Simulation summary

compound	symmetry	theory	result
Lu2Cu(SO4)2(TeO3)2	P-1	r²SCAN+U	shortest S–O bond length 1.46 Å; shortest Te–O bond length 1.88 Å; shortest Cu–O bond length 1.95 Å; shortest Lu–O bond length 2.21 Å
orthorhombic Y3InTe2	Immm	r²SCAN+rVV10	shortest Y–In bond length 3.04 Å; shortest Y–Te bond length 3.09 Å